Calculated properties

| crystal | symmetry | system | method | remark | result | experiment |
|---|---|---|---|---|---|---|
| InAs4Te7 | P-3m1, no. 164 | - | r2SCAN+rVV10 | - | net magnetic moment μ 0.00 μ_B/atom | - |
| hafnium copper germanide Hf2CuGe4 | Cmcm, no. 63 | - | r2SCAN+rVV10 | - | theoretical E_gap 0.00 eV | - |
| strontium vanadium oxide SrV2O5 | Pmmn, no. 59 | temperature: 300, mass of: Sr, mass: 40.0 | Boltzmann equation in r2SCAN+U, with Sr's mass set to 40 | - | average phonon linewidth-to-frequency ratio at 300 K from the r2SCAN+U Boltzmann transport equation with the mass of one element modified 1.38 %; relative coherence contribution to the lattice thermal conductivity at 300 K (BTE, r2SCAN+U, mass of one element modified) 3.74 %; four-phonon scattering fraction for heat-carrying phonons at 300 K (BTE, r2SCAN+U, one element's mass changed) 5.4 %; mean free path above which phonons carry half of the heat at 300 K (Boltzmann transport equation, r²SCAN+U, altered mass for one element) 24.6 nm | - |
| gallium bismuth arsenide Ga4BiAs3 | P-43m, no. 215 | - | r2SCAN with spin-orbit coupling | - | signed inversion gap at the r2SCAN level (positive if normal, negative if inverted) -0.29 eV | - |
| calcium zinc silicide Ca2ZnSi | P2_1/m, no. 11 | - | r2SCAN meta-GGA | - | average volume per atom 24.6 Å3/atom | - |
| NaCd2BO4 | I-42m, no. 121 | - | AMSET (on r2SCAN's bands) | - | electron drift mobility in the photodiode 54.3 cm²/Vs; mobility μp of holes in the photodiode material 3.6 cm²/Vs | - |
| calcium zinc oxide Ca3ZnO | Imma, no. 74 | - | r2SCAN meta-GGA | - | formation energy -1.34 eV/atom | - |
| CsNa2AsO4 | I-42m, no. 121 | - | HSE06 hybrid DFT | - | theoretical E_gap 5.22 eV | - |
| Ba3MgRe2O9 | P-3m1 | (01-12) surface | r2SCAN meta-GGA | may be polar | surface energy γ 1.11 J m-2 | - |
| scandium titanium nitride Sc3TiN4 | Cmmm, no. 65 | - | phonons alone in r2SCAN, at 300 K | - | electronic mean free path ℓ at T = 300 K from r²SCAN, with any spin–orbit coupling correction included 12.0 nm; intrinsic (phonon-limited) resistivity ρ at 300 K 14.69 μΩ-cm | - |
| Th4ZnGa3 | Imm2 | - | r2SCAN meta-GGA | - | average volume per atom 25.6 Å3/atom | - |
| niobium tungsten selenide Nb4WSe10 | R3m, no. 160 | - | r2SCAN+rVV10 | - | formation energy -0.92 eV/atom | - |
| yttrium oxytungstate (Y2WO6) | P2/c, no. 13 | - | HSE06 hybrid DFT | - | theoretical E_gap 4.94 eV | - |
| Y2CTe | P6_3/mmc, no. 194 | - | r2SCAN meta-GGA | - | D_calc 5.86 g/cm3; energy above the convex hull of competing phases -33 meV atom⁻¹; cohesive energy of the solid 5.63 eV/atom; D(EF) 0.09 per eV per atom | - |
| matlockite (lead fluorochloride) | P4/nmm, no. 129 | - | r2SCAN+rVV10 | - | D_calc 7.24 g/cm3; energy above the convex hull of competing phases -47 meV atom⁻¹; cohesive energy of the solid 3.86 eV/atom | density 7.05 g/cm³ (matlockite) |
| CuHgAuSiS4 | I-4 | (105) surface | r2SCAN meta-GGA | perhaps lowered by a distortion | surface energy γ 0.29 J m-2 | - |